{"formula": "AlN(0001), with NH2 on three in four of the top Al atoms and NH3 on the rest", "case": "surface N atom (bonded to 2 H and Al, and to Al of the adsorbate; accepting an H bond from N, donating 2 H bonds to N; 0.1 Å above the adsorbate-free surface's top heavy atom) beside intact adsorbed AlEt3, coverage 1.00 per nm²", "xc": "HSE06 ΔSCF on r2SCAN+rVV10 geometries", "remark": "its lab check passed, but had no case like this; the slab has an unscreened polarization field; the slab's own field lowers the top's lines by roughly 0.55 eV against the substrate's", "N 1s BE (vs. E_vac of the adsorbate-free surface, one-point calibration to experiment) [eV]": 401.93, "N 1s binding energy shift relative to the substrate peak [eV]": 1.17}
{"formula": "monoclinic HfO₂(001) after amination, with bridge-bonded NH₂ at 3.8 nm⁻² and bridge-bonded OH at 3.8 nm⁻²", "case": "surface N atom (bonded to 2 H, and to C of the adsorbate; donating an H bond to O; 1.7 Å above the adsorbate-free surface's top heavy atom) beside reacted W(CO)6 (turned into C6H2NO6W (with NH2 from the slab, on Hf)), adsorbate coverage of 0.95 per nm²", "xc": "PBEsol ΔSCF on r2SCAN+rVV10 geometries", "remark": "its lab check passed, but had no case like this; the surface is metastable, as it has a lower form; other products may be lower", "N 1s BE (vs. E_vac of the adsorbate-free surface, one-point calibration to experiment) [eV]": 404.21}